* bare W(110) versus amorphous Si3N4 with 4.3 NH2 and 4.3 NH per nm², initial uptake of triethylaluminium after the inhibitor aniline (100 Pa; a full layer wherever it stays), precursor at 10 Pa: transition-state theory on rev-vdW-DF2//r2SCAN+rVV10 (no better than guessing on published processes) (remark: this method missed its lab check on sticking probabilities; first steps on ideal surfaces, not a film's selectivity; one patch of a glass that a learned potential made; the slab has a lower form; this approach missed its lab check on selectivity; uptake on W(110) may be too high) decadic logarithm of the uptake rate ratio r(W(110))/r(Si3N4) at 150 °C 0.1, decadic logarithm of the uptake rate ratio r(W(110))/r(Si3N4) at 250 °C 0.9, decadic logarithm of the uptake rate ratio r(W(110))/r(Si3N4) at 350 °C 0.9